Calculated properties

formula, symmetry, theory, remark, average high-frequency dielectric constant, direction-averaged n(0), measured
tetragonal K₂Al₃, No. 139, HLE16, doubtful, 11.82, 3.438, -
calcium carbide-II, -, PBEsol, -, 4.108, 2.027, "CaC2 (tetragonal, I4/mmm): refractive index = 1.75 (at 589 nm, single value)"